Calculated properties

| Formula | System | Functional | Remark | Thermodynamically stable charge state for all Fermi levels in the gap of amorphous In3GaZn2O8 [e] |
|---|---|---|---|---|
| Al substituting for In, with H added, near the a-HfO2/a-In3GaZn2O8 interface | at a depth of 1.5 Å in amorphous In3GaZn2O8 from interface 1 | DFT (r2SCAN) | one site in one model; shallow levels aren't counted; the passivant doesn't stay bonded at the defect; its depth differs with its charge | 1 |
| an O vacancy near the interface of amorphous Al2O3 on amorphous In3GaZn2O8 | 6.7 Å into the amorphous In3GaZn2O8 from interface 2 | DFT (r2SCAN) | one site in one model; shallow levels aren't counted; the defect moves or rebonds away from this site; a lower structure may be missing | 2 |